Q: What does GGA-PBEsol give for polar orthorhombic (Pca21) ZrO₂ with Ba on 3.12% of the cation sites and compensating vacancies on 1.56% of the O sites (film orientation (001), 0% biaxial strain, single quasi-random Zr₃₁BaO₆₃ supercell, lowest unconstrained path located for switching 32 formula units) (remark: not checked against measurements)?
A: The polarization reversal barrier is 31.9 meV per formula unit.

Q: What does ωB97M-V//ωB97X-D3(BJ) give for gaseous CI (name: iodomethylidyne radical)?
A: The C(2p) character of the hole left by vertical ionisation is 74 %, the I(5p) character of the hole left by vertical ionisation is 23 % and the root-mean-square (RMS) radius of the orbital from which the electron is removed in vertical ionization is 1.5 Å.

Q: What does r²SCAN+rVV10//rev-vdW-DF2 give for the reaction MoCp(CO)2(NO)(g) + 4 HCOOH(g) → Mo(s) + 11 CO(g) + 13/2 H2(g) + 1/2 N2(g) (remark: this method missed its lab check, putting depositions too far uphill)?
A: The electronic energy change of the reaction, ΔE is 12.32 eV, the reaction Gibbs energy at 200 °C with all gaseous species at partial pressures of 1 bar is 1.73 eV, the reaction Gibbs energy at 300 °C with all gaseous species at partial pressures of 1 bar is -0.09 eV and the reaction Gibbs energy at 400 °C with all gaseous species at partial pressures of 1 bar is -1.91 eV.

Q: What does r²SCAN+rVV10 give for the reaction SiMe2(NMe2)2 → C6H17N2Si* + H* (by C-H scission; SiMe2(NMe2)2 = bis(dimethylamino)dimethylsilane) on pristine C54-TiSi₂(001) (slab cell with a surface area of 1.57 nm²) (remark: the slab has a lower form)?
A: The qB(reacting Ti, TS) from Bader charge analysis is 1.39 e, the qB(reacting C, TS) from Bader charge analysis is 0.10 e and the qB(reacting H, TS) from Bader charge analysis is -0.21 e.